First-principles data

Compound, Symmetry, Theory, Main component V_zz of the EFG tensor at Al [×10²¹ V/m²], Electric field gradient asymmetry η at the aluminum nucleus, Absolute value of eQV_zz/h at the aluminum nucleus [MHz], Highest NQR transition frequency for Al [MHz]
orthorhombic AlMo₆W₅, "Immm, No. 71", DFT (r2SCAN), 0.20, 0.22, 0.720, 0.214